Hf3RhPd2Al3 (space group P-62m) by r2SCAN meta-GGA -> d$_{NN}$(Rh–Al) 2.53 Å, d$_{NN}$(Pd–Al) 2.70 Å, d$_{NN}$(Hf–Pd) 2.80 Å
LaNiAl$_{11}$ (space group C2/m) by r2SCAN meta-GGA -> d$_{NN}$(Ni–Al) 2.55 Å, Al–Al nearest-neighbor distance 2.57 Å, d$_{NN}$(La–Al) 3.30 Å
Ca$_2$PtRuO$_6$ (space group C2/m) by r2SCAN meta-GGA -> d$_{NN}$(Ru–O) 1.98 Å, d$_{NN}$(Pt–O) 2.02 Å, d$_{NN}$(Ca–O) 2.26 Å
Ba2GdAlSe5 (space group P-1) by r2SCAN+rVV10 -> d$_{NN}$(Al–Se) 2.34 Å, d$_{NN}$(Gd–Se) 2.82 Å, d$_{NN}$(Ba–Se) 3.23 Å